Simulation summary

We ran r2SCAN on Ba2Ga3Zn5 [P-4m2] and found that its average Bader charge of Ba is 1.21 e, its average Bader charge of Zn is -0.25 e and its average Bader charge of Ga is -0.39 e.
When Ti2Mo4In3C3 [C2/c] is calculated with r2SCAN, the average Bader charge of Ti is 1.49 e, the average Bader charge of Mo is 0.78 e, the average Bader charge of In is -0.37 e and the average Bader charge of C is -1.66 e.